With ωB97M-V//r²SCAN+rVV10, we obtain for BuOH adsorbed on hydroxylated anatase TiO2(001), with 4.7 terminal OH per nm² (undissociated, 0.78 molecules/nm²) (remark: not checked against measurements; the real surface's reconstruction is left out) a binding energy to the surface (negative if bound) of -1.06 eV.
With B2GP-PLYP-D3(BJ)//ωB97X-D3(BJ), we obtain for the splitting of a free CHFBr2 molecule into neutral CHBr2 and F fragments (remark: not checked against measurements) a bond dissociation energy (BDE) at 0 K of 4.50 eV.
Calculations on a Si atom (bonded to 4 C at 1.88 to 1.89 Å; 7.2 Å into the 3C-SiC from the interface) in a stack of SiO2 on 3C-SiC(001) with DFT-HSE06 (remark: one small model of the interface) yield an IAO atomic charge of silicon in the electronic ground state of 1.05 e.
With optB88-vdW//rev-vdW-DF2, we obtain for the RuAl(111) surface (Pm-3m, No. 221) (outer planes as cut: Al/Ru/Al/Ru at depths of 0.0/0.9/1.7/2.6 Å) (remark: not checked against measurements) a surface energy γ (at mid-range chemical potentials) of 2.4 J m-2.
With r²SCAN + T-matrix and Boltzmann transport, we obtain for silver at a substitutional site (AgSi) in Si (net charge +1 per defect, number density 1 x 10^20/cm^3, scattering by free charge carriers excluded) (remark: this method missed its lab check on dopants that give free carriers; rough, as its electronic state depends on the k-points; sensitive to a small gap between the defect's levels) a mean defect scattering rate of 1 THz phonons of 4.2 ns⁻¹, a mean defect scattering rate of 1.5 THz phonons of 470 ns⁻¹, a mean defect scattering rate of 2 THz phonons of 190 ns⁻¹, a mean defect scattering rate of 3 THz phonons of 290 ns⁻¹, a mean defect scattering rate of 4 THz phonons of 160 ns⁻¹ and a mean defect scattering rate of 6 THz phonons of 150 ns⁻¹.
With RPBE//rev-vdW-DF2, we obtain for the reaction CH2CHCHCH2* + O* → CH2CHCCH2* + OH* on the Rh(111) surface (remark: not checked against measurements) a ΔE of reaction with adsorbates at infinite separation of 0.40 eV.
With DFT-r2SCAN, we obtain for the bcc W(110) / C11b MoSi2(110) junction (stack given from the bottom upwards, 10:4 matched surface cells, coherency strain up to 0.6%, azimuthal misorientation 4° between successive crystals' close-packed rows) (remark: an idealized interface) a σ_Bader(W, bottom) of 1.4 e/nm² and an areal net Bader charge of the upper MoSi2 of -1.4 e/nm².
With LAK on r²SCAN geometries, we obtain for a Ga atom (bonded to 4 O at 1.81 to 1.88 Å) (the higher in coupling of 2 such) in amorphous Ga-Zn oxide (Ga:Zn = 1:2) (defect-free, quenched sample 1) (remark: such values missed their lab check; a learned potential made the glass) a quadrupole interaction constant C_Q of the ⁷¹Ga nucleus of 15.5 MHz.
Calculations on interstitial As in InAl7N8 (Cm) (an ordered alloy, with the pure elements as reservoirs) with r²SCAN with HSE06 band edges (remark: a lower state may be missing; not checked against measurements) yield a defect formation energy E^f for a mid-gap Fermi level of 7.44 eV and a q minimizing the formation energy E_f(q) at EF = Eg/2 above the VBM of 1 e.
With ωB97X-D3(BJ), we obtain for gaseous HtBu-amd (name: N,N'-di-tert-butylacetamidine) a smallest carbon-hydrogen bond distance of 1.094 Å, a longest C–H bond length of 1.103 Å, a shortest distance between two bonded carbon atoms of 1.523 Å, a largest bonded C–C distance of 1.538 Å, a smallest carbon-nitrogen bond distance of 1.274 Å and a longest C–N bond length of 1.470 Å.
With scalar-relativistic CCSD(T), we obtain for the Li–Ar pair (neutral atoms, isolated) (lowest potential curve found, separated-atom asymptote set to zero) (remark: not checked against measurements) an energy relative to the separated atoms at R = 3.25 Å of 0.058 eV.
With DFT-r2SCAN, we obtain for N on P's site next to interstitial H in zinc-blende InP (F-43m) (in its lowest form at each charge) a lowest principal value of the elastic dipole tensor for q = +1, EF = E_VBM (positive = expansive) of -4.6 eV, an intermediate principal value of the elastic dipole tensor (positive = expansive) for charge state +1, Fermi level at the VBM of -4.6 eV and a most positive principal value of the elastic dipole tensor for charge state +1, Fermi level pinned at the VBM (positive for an expansive defect) of 3.2 eV.
Calculations on an In atom (bonded to 5 O; 3.60 Å from the defect) at interstitial H (charge +1; as a hydroxyl; nearest metals Zn at 2.2 Å, Zn at 2.6 Å, In at 2.6 Å, In at 2.7 Å and In at 2.8 Å) in non-crystalline In–Ga–Zn oxide with [In]:[Ga]:[Zn] = 4:2:3 with DFT-r2SCAN (remark: not checked against measurements; a learned potential made the glass; without the cell's charged background, about 0.2 eV higher per unit of positive charge; with the core hole its sign may differ) yield an In 1s XPS binding energy shift (initial-state approximation) referenced to the mean of all In sites in the defect-free film of -0.04 eV and an initial-state In 1s core-level binding energy shift relative to the same atom in the defect-free structure of -0.13 eV.
Calculations on an In atom (with a share of the trapped electrons; neighbours O at 2.26, 2.41, 2.52 and 2.54 Å; nearest metal In at 3.18 Å; 2.66 Å from the defect) at interstitial H (charge -1; as a hydroxyl; nearest metals Zn at 2.6 Å, In at 2.7 Å, In at 2.7 Å, In at 2.7 Å and In at 2.9 Å) in a-InGaZnO4 (cooling rate 270 K/ps) with DFT-r2SCAN (remark: not checked against measurements; a learned potential made the glass; it may ionize in a larger cell; metals trap two of the electrons, and in HSE06 such forms are almost never as stable as charge +1; without the cell's charged background, about 0.2 eV higher per unit of positive charge; with the core hole its sign may differ) yield an In 1s XPS binding energy shift (initial-state approximation) referenced to the mean of all In sites in the defect-free film of -0.05 eV and an initial-state In 1s core-level binding energy shift relative to the same atom in the defect-free structure of -0.07 eV.
Calculations on the reaction B-O + NH3 → B-NH2 + H-O of one molecule with one B-O bond in amorphous Si30B8O72 (borosilicate glass, 4 B : 15 Si) (for cleavage of an individual 1.36 Å B–O bond chosen for a low-lying transition state, target B bearing 3 O, departing O shared by 1 B and 1 Si, bridging angle 141°) with rev-vdW-DF2 on r²SCAN+rVV10 geometries (remark: barely checked against measurements; the glass is a bond-switching model; probably about 0.2 eV too low, to judge by coupled cluster on molecules) yield a relative TS energy ΔETS (w.r.t. the gas-phase reactant and guest-free glass) of 0.34 eV and an ETS − E(lowest state of the molecule beside the bond) of 1.32 eV.
With RPBE//rev-vdW-DF2, we obtain for the surface reaction SiClCH3* → CH3* + SiCl* on the Si termination of TiSi(210) indexed with b < c < a (remark: not checked against measurements) a ΔE of reaction with adsorbates at infinite separation of 0.96 eV.
Calculations on the P_Ni substitutional defect at the (110) twin boundary of MnP-type NiSi (1.47 solutes per nm² of boundary) with r²SCAN + Landauer transport (remark: this method missed its lab check on pure metals' clean boundaries; may not be converged) yield an excess specific resistance relative to the clean boundary of 0.49 fΩ m², a resistance-area product of 1.66 fΩ m², an average probability of electron reflection of 50.2 % and a Landauer conductance divided by cross-sectional area of 0.3016 ×10¹⁵ S/m².
With ωB97M-V//ωB97X-D3(BJ), we obtain for C2H4 elimination from gaseous Pt(C2H4)(CO)2⁺ yielding Pt(CO)2⁺ (remark: not checked against measurements; far from the other functionals) a dissociation energy (T = 0 K) of 1.54 eV.
Calculations on diffusion of the Sc vacancy in bulk L12 Al3Sc with RPBE (remark: not checked against measurements) yield a migration activation energy of 3.23 eV.
Calculations on Ru(CH2CHCHCH2)(PhEt) adsorbed on Ru(0001) precovered with 7.5 NH per nm² (1.59 nm² cell, PhEt: ethylbenzene) with rev-vdW-DF2 yield a shortest bond from adsorbate Ru to surface Ru of 2.52 Å, a minimum adsorbate–surface C–Ru distance of 2.18 Å, a longest intra-adsorbate Ru-C bond length of 2.21 Å and a maximum C-C bond length within the adsorbate of 1.54 Å.
With DFT (LDA), we obtain for Lu-substituted polar orthorhombic ZrO2 with Lu on 6.25% of cation sites and 1.56% of the O sites vacant to compensate it (0 GPa, one Zr30Lu2O63 quasirandom supercell, spatially uniform +P to −P switching, tetragonal pathway) (remark: not checked against measurements) a switching barrier Eb of 25.7 meV per formula unit, a ΔE(reversed − initial), same dopant site occupancy of 7.7 meV per formula unit and a half the switched polarization along c of 51.2 μC/cm2.
Calculations on loss of one H atom from adsorbed CH3CH(CH2)CH3 to the surface, forming CH3C(CH2)CH3* and H*, on Al-terminated CuAl2(001) (θ phase) with harmonic transition-state theory on RPBE//rev-vdW-DF2 yield a 200 °C forward rate constant, log10(k/s⁻¹) of 3.3, a 300 °C forward rate constant, log10(k/s⁻¹) of 5.0, a 400 °C forward rate constant, log10(k/s⁻¹) of 6.2 and a log₁₀(k_−1/s⁻¹), reverse step, per site with θ = 1 for each reacting adsorbate, T = 300 °C of 9.0.
With DFT-PBEsol, we obtain for a cluster of 6 molybdenum atoms on an octahedrally coordinated (1T) HfS2 monolayer (non-reacted adsorption configuration) (remark: the same calculation in r2SCAN+rVV10 missed its lab check; rests on an intact structure that is metastable against reacting with the surface; the flat form isn't level) an energy of the heaped or upright form less the flat-lying form of -1.87 eV.
Calculations on a magnesium atom occupying a gallium lattice site (MgGa) in α-Ga2O3 (R-3c, No. 167) (net charge -1 per defect, number density 1 x 10^20/cm^3, scattering by free charge carriers excluded) with r²SCAN + T-matrix and Boltzmann transport (remark: this method missed its lab check on dopants that give free carriers; the defect's scattering is probably a little low) yield a κ_lat perpendicular to c at 300 K of 15.5 W/mK and a lattice thermal conductivity along the c axis at 300 K of 16.4 W/mK.
With HSE06 on r²SCAN+rVV10 geometries, we obtain for polar orthorhombic (Pca21) Hf0.5Zr0.5O2 with Pb on 6.25% of the cation sites and compensating vacancies on 3.12% of the O sites (stress-free, one quasi-random Hf15Zr15Pb2O62 cell, uniform polarization reversal through the tetragonal structure) (remark: not checked against measurements; the tetragonal structure is distorted; the reversed state isn't stable) an activation energy to reach the tetragonal phase of 39.8 meV per formula unit.
With transition-state theory on r²SCAN+rVV10, we obtain for the reaction OH* + BuPO3H2 → O2P(OH)Bu* + H2O (BuPO3H2 = butylphosphonic acid) on SiOCH model surface of methylated a-SiO2 (2.8 Si-CH3/nm², 1.4 OH/nm²) (1.45 nm² periodic slab, gas held at 10 Pa) (remark: this method missed its lab check on sticking probabilities; one patch of a glass that a learned potential made; the slab may have a lower form) a log10 of net reaction events per site per second at 150 °C, disregarding competing reactions of 1.4, a log10 of net reaction events per site per second at 250 °C, disregarding competing reactions of 0.5, a log10 of net reaction events per site per second at 350 °C, disregarding competing reactions of -0.2 and a log10 of net reaction events per site per second at 450 °C, disregarding competing reactions of -0.6.
With r²SCAN+rVV10, we obtain for a freestanding (111)-oriented Hf0.5Zr0.5O2 thin film 5 cation layers thick, cut from the ferroelectric orthorhombic Pca2_1 phase (polar c axis, alternating Hf and Zr planes, 4 O adsorbed as peroxide on each surface per 45 Å² cell) (remark: not checked against measurements) a mean M–(μ_3-O) bond distance on the face with positive bound charge of 2.12 Å, an average Bader charge of 3-fold coordinated O on the positive polar surface of -1.32 e, a mean M–(μ_4-O) bond distance on the face with positive bound charge of 2.23 Å, an average Bader charge of 4-fold coordinated O on the positive polar surface of -1.33 e, a mean bond length of peroxide O bound to 2 cations (at the polarization's positive face) of 2.16 Å and a mean Bader charge of peroxide O bound to 2 cations (at the polarization's positive face) of -0.65 e.
Calculations on gaseous GaCl2(OtBu) (name: (tert-butoxo)dichlorogallium) with PBE0-D3(BJ)//ωB97X-D3(BJ) (remark: not checked against measurements) yield a VIE of 10.10 eV, an IE_ad of 9.32 eV, an electron affinity (vertical) of 0.18 eV, an AEA of 1.50 eV and an E(neutral) − E(anion) at the anion's equilibrium geometry of 2.98 eV.
Calculations on the reaction CH3N(CH2)CH3* + O* → CH3N(CH)CH3* + OH* on the W(110) surface with r²SCAN+rVV10//rev-vdW-DF2 (remark: not checked against measurements) yield a ΔE of reaction with adsorbates at infinite separation of 0.81 eV.
With rev-vdW-DF2, we obtain for AlCl3 on the bare rhenium (0001) surface (undissociated, 0.95 molecules/nm²) (remark: the same calculation in r2SCAN+rVV10 missed its lab check; counts from the monomer, though the vapour can be largely dimers) a binding energy to the surface (negative if bound) of -2.29 eV.
Calculations on a Zn atom (bonded to 4 O; 3.77 Å from the defect) at interstitial H (charge +1; as a hydroxyl; nearest metals Ga at 2.5 Å, Ga at 2.5 Å, In at 2.6 Å, Ga at 2.9 Å and Ga at 3.3 Å) in non-crystalline In–Ga–Zn oxide with [In]:[Ga]:[Zn] = 1:2:1 with DFT-r2SCAN (remark: not checked against measurements; a learned potential made the glass; without the cell's charged background, about 0.2 eV higher per unit of positive charge; with the core hole its sign may differ) yield a Zn 1s XPS binding energy shift (initial-state approximation) referenced to the mean of all Zn sites in the defect-free film of 0.36 eV and an initial-state Zn 1s core-level binding energy shift relative to the same atom in the defect-free structure of 0.11 eV.
Calculations on an O atom (bonded to 2 In and 2 Zn; 2.84 Å from the defect) at interstitial H (charge -1; as H on metal; nearest metals Zn at 1.7 Å, In at 2.0 Å, In at 2.6 Å, Zn at 3.0 Å and Ga at 3.1 Å) in non-crystalline In–Ga–Zn oxide with [In]:[Ga]:[Zn] = 5:1:6 with DFT-r2SCAN (remark: such values missed their lab check; a learned potential made the glass; usually not the lowest form at this charge; the sign means little, as η is near 1) yield a ¹⁷O quadrupolar coupling constant C_Q of 3.11 MHz and a ηQ of 0.91.